Calculated properties

Th₃CmO₈ (space group R-3m)
functional: r2SCAN
avg. Bader vol. (Th): 17.1 Å³
mean Bader volume per curium atom: 15.4 Å³
avg. Bader vol. (O): 13.2 Å³

C12H12Br2CdN4O6 (space group Fdd2)
functional: r²SCAN+rVV10
avg. Bader vol. (Cd): 15.9 Å³
avg. Bader vol. (C): 9.6 Å³
avg. Bader vol. (O): 16.2 Å³
avg. Bader vol. (N): 8.3 Å³
avg. Bader vol. (H): 5.8 Å³
avg. Bader vol. (Br): 36.4 Å³

Au4GaBi2Sb (space group P2/m)
functional: r2SCAN
avg. Bader vol. (Au): 24.6 Å³
avg. Bader vol. (Ga): 14.9 Å³
avg. Bader vol. (Bi): 25.1 Å³
avg. Bader vol. (Sb): 21.7 Å³

Y₄AsSe₃ (space group Cmmm)
functional: r2SCAN
avg. Bader vol. (Y): 16.1 Å³
avg. Bader vol. (As): 32.8 Å³
avg. Bader vol. (Se): 32.1 Å³